1. a-InGaZnO4 (cooling rate 270 K/ps), O atom (neighbours Ga at 1.83 Å (which has 4 O), In at 2.20 Å (5 O), In at 2.26 Å (7 O), In at 2.41 Å (5 O); 3.68 Å from the defect) at an O vacancy holding one H (charge 0; as H on metal; the missing O was bonded to 1 In, 1 Ga and 2 Zn; nearest metals Zn at 1.7 Å, In at 2.1 Å, Ga at 2.3 Å, Zn at 2.4 Å and In at 3.4 Å): DFT-r2SCAN (remark: not checked against measurements; a learned potential made the glass; it may ionize in a larger cell; this form is never the stable one in HSE06) A_iso(¹⁷O) -63.9 MHz, oxygen-17 principal hyperfine parameter A of smallest magnitude -54.5 MHz, oxygen-17 principal hyperfine parameter A of intermediate magnitude -54.6 MHz, ¹⁷O hyperfine coupling Azz (largest-magnitude principal value) -82.6 MHz
2. α-cristobalite SiO2(101), θ(F) = 4.9 nm⁻², ligand transfer F* + AlCl3 → Cl* + AlFCl2, which hands Cl to a top Si atom (originally bonded to 3 O and 1 F), 1.63 nm² surface cell: rev-vdW-DF2//r2SCAN+rVV10 (remark: r2SCAN+rVV10 missed its lab check on barriers; a higher saddle may lie on the way) activation barrier relative to the adsorbed state 0.82 eV, transition-state energy relative to the separated reactants 0.27 eV, barrier for the reverse step, starting from the adsorbed products 0.66 eV, Ea,overall (largest rise from any state to a later one, incl. desorption) 0.82 eV